Compound  Symmetry  Theory  Remark  Hole effective mass (harmonic mean over directions) [m_e]
Ga2Al2N3P  Cmm2  r²SCAN  doubtful  0.388
calcium magnesium silicide (CaMgSi)  F-43m  PBEsol+D3  doubtful  1.134